Calculated properties

Task: estimate the r2SCAN+rVV10 result for a loss peak (mostly the symmetric N-H stretch of weakly hydrogen-bonded NH2 bonded to Si) in the infrared difference spectrum (after less before, reacting groups only, field normal to the surface, 20 cm-1 line width) of the step N-H* + SiMe3(NMe2) → N-SiMe3* + HNMe2 on NH$_2$-functionalized (101) face of α-cristobalite SiO$_2$ (4.9 groups/nm²) (lateral cell size 1.6 nm²) (remark: not checked against measurements; one of several forms of this termination; the product may have lower forms).
Answer: I$_{IR}$ lost per cell (one line of equal height) 1.0 km/mol